monoclinic Pb3(PO4)2 (C2/c) | r²SCAN+rVV10 | phonon cutoff frequency 1106 cm⁻¹ | frequency of the highest longitudinal optical (LO) mode at the Γ point 1106 cm⁻¹ | phonon band centre 394 cm⁻¹ | Debye temperature θ<sub>D</sub> from the average phonon frequency 756 K | largest frequency gap in the phonon band structure 327 cm⁻¹ | E<sub>ZPE</sub> 73.3 meV per atom